DFT results

Task: estimate the DFT-PBEsol result for Ir2RhGa4 (I4/mmm).
Answer: mean density of states in a window of roughly ±0.4 eV centred on EF 0.432 states/eV per atom

Task: estimate the MS0 result for Ga substituting for Hg in MgCd2HgTe4 (I-42m) (1 in 4) (remark: doubtful: it includes the strain energy of another functional's geometry).
Answer: substitutional energy 0.54 eV

Task: estimate the DFT (r2SCAN) result for KAgF5 (C2/m).
Answer: separation of the closest pair of atoms 1.910 Å

Task: estimate the DFT-PBEsol result for Lu substituting for Sc in ScCrS3 (R-3) (1 in 6).
Answer: total spin magnetic moment of the cell 18 μ_B and maximum site-projected spin moment 2.694 μ_B

Task: estimate the BEEF-vdW result for Cs4IrRhBr10 (I4/mmm) (remark: doubtful: it includes the strain energy of another functional's geometry).
Answer: alloy formation enthalpy from the P4/mmm parent compounds Cs2RhBr5 and Cs2IrBr5 -2.786 meV/atom

Q: What does DFT (r2SCAN) give for a neutral interstitial H atom in Y8Si3Te3Se (R-3m) (30-atom cell)?
A: The mean density of states in a window of roughly ±0.4 eV centred on EF is 0.353 states/eV per atom.

Task: estimate the DFT-PBEsol result for C substituting for N (site 1 of 8) in TiMo3N4 (P3m1) (4.17% C).
Answer: mean density of states in a window of roughly ±0.4 eV centred on EF 0.406 states/eV per atom

Task: estimate the DFT-PBEsol result for a Si-on-C substitution in Y2CN2O2 (P63/mmc) (1 in 6).
Answer: substitutional energy 1.84 eV

Q: What does r2SCAN+rVV10 give for the (10-10) facet of Ti3Co2Cu3 (P-62m) (5.6 Å film)?
A: The specific surface energy is 2.96 J m-2.

Q: What does DFT (r2SCAN) give for the (010) surface of MgBeSe2 (Cm) (5.8 Å film)?
A: The specific surface energy is 0.50 J m-2.

Task: estimate the PET-OMAD-S (machine-learned potential) result for a neutral Au-on-Cu antisite in AuCuIn4 (P4/mmm) (24-atom cell, from the pure elements).
Answer: formation energy -0.65 eV

Task: estimate the EAM (force field) result for the (100) surface of Co2Pt3Ni4 (C2/m) (10.4 Å film).
Answer: specific surface energy 2.45 J m-2